Calculated properties

Calculations on Ta at the Σ5 (310)[001] symmetric tilt grain boundary in fcc Cu (substituting for Cu 3.3 Å from the boundary plane, one solute atom per 0.81 nm²) with DFT (r2SCAN) (remark: this method missed its lab check) yield an E_seg relative to a substitutional site in bulk Cu (negative if bound) of -0.14 eV.